DFT results

compound; symmetry; system; functional; remark; result
MoWO6; P4mm; -2.4% uniaxial strain along [110]; PBEsol; doubtful; average electron effective mass 0.33 m_e
Hg₂Zn₂SSe₃; P3m1, #156; +0.8% biaxial strain in the (0001) plane; Stillinger-Weber (force field); -; volume per atom 24.9 Å^3/atom
CuFePb; P4/nmm; -; PBEsol; without LO-TO splitting; highest phonon wavenumber at q = 0 (without LO–TO splitting) 225 cm^-1
Zn₂In₂Pb₃P₄; P-3m1, #164; on the lattice of Pb3Ag2Zn2P4; AM05; -; density of electronic states g(E) within roughly 0.4 eV on either side of the Fermi level 0.239 states/eV per atom
Y2CoRu2; Immm; -; r2SCAN; -; "v_L (polycrystal) 4.745 km/s; v_t (polycrystal) 2.254 km/s; Debye temperature (elastic) 280.4 K"
W2Mo2CrC5; Amm2; -4.5% biaxial strain in the (001) plane; r2SCAN; -; computed VBM–CBM gap 0.00 eV
TiClI₃; P6₃mc, #186; -; LDA; -; volume per atom 36.2 Å^3/atom
AuGaSe2; P42/m; -; r2SCAN; -; "threshold energy for strong absorption (10 per micrometer) 3.216 eV; reflectivity at 589 nm 19.46 %; refractive index at 589 nm 2.579; extinction coefficient at 589 nm 0.000; refractive index at 193 nm 2.270; extinction coefficient at 193 nm 2.053"
Fe₃Ge₂; R-3m, #166; spins parallel; r2SCAN; doubtful; volume per atom 13.8 Å^3/atom
Sn₂VS₂Te₂Se₂; C2/m, #12; -; r2SCAN+D3(BJ); -; magnetization M 0.16 μ_B/atom
Y5SiSe4; I4/m; -; LDA; -; volume per atom 22.6 Å^3/atom
Sb₄SSe₃Te₂; R3m, #160; -2% biaxial strain in the (0001) plane; TASK; -; directionally averaged hole effective mass (harmonic mean) 1.033 m_e
Na2CuBi3ZrS8; C2/m; -; PET-OMat-S (machine-learned potential); -; "polycrystalline shear modulus in the Voigt-Reuss-Hill approximation 20.39 GPa; VRH Young's modulus 51.40 GPa; isotropic Poisson ratio (VRH) 0.261; v_L (polycrystal) 3.554 km/s; v_t (polycrystal) 2.022 km/s; Debye temperature (elastic) 231.8 K"
RuTiO₃; R-3m, #166; -; PET-OMat-S (machine-learned potential); -; wavenumber of the lowest-lying optical phonon at the Brillouin zone centre (negative if imaginary) -443.8 cm^-1
MgHgS2; C2/c; -; MACE-MPA-0+D3(BJ) (machine-learned potential); -; "polycrystalline shear modulus in the Voigt-Reuss-Hill approximation 19.85 GPa; VRH Young's modulus 51.33 GPa; isotropic Poisson ratio (VRH) 0.293; v_L (polycrystal) 3.465 km/s; v_t (polycrystal) 1.874 km/s; Debye temperature (elastic) 224.9 K"
AlGa₄N₂As₃; R3m, #160; at 10 GPa; r2SCAN; -; "lattice constant a 3.554 Å; c lattice constant 44.54 Å; density ρ 5.712 g cm⁻³; average distance from each atom to its closest neighbor 2.125 Å; distance from arsenic to the closest atom in its first coordination shell 2.287 Å; longest As–X distance (X = first-shell neighbor) 2.376 Å"
TaAg8; I4/mmm; -; PBEsol; without LO-TO splitting; highest phonon wavenumber at q = 0 (without LO–TO splitting) 161 cm^-1
Sn₃TiS₄Se₄; Pm, #6; -1.5% uniaxial strain along [010]; r2SCAN+rVV10; -; "longest Ti–X distance (X = first-shell neighbor) 2.648 Å; average Poisson strain 0.444 %"
Mg₄CdSe₃Te₂; Cm, #8; -; BEEF-vdW; -; E_form -1.01 eV atom⁻¹
Mg₆GeO₈; Fm-3m, #225; -0.8% biaxial strain in the (001) plane; PBEsol; -; average electron effective mass 0.36 m_e
InAlPAs; P3m1; -; LDA; -; directionally averaged hole effective mass (harmonic mean) 0.175 m_e
Zn2Ga3AlIn2; Immm; -; r2SCAN; -; density of electronic states g(E) within roughly 0.2 eV on either side of the Fermi level 0.315 states/eV per atom
WZrSrO₆; P312, #149; -; LDA; -; average electron effective mass 1.90 m_e
Sn2BiScSe2S3; Cm; +3.6% biaxial strain in the (001) plane, other dimensions held; HSE06; -; computed E_g^dir 1.183 eV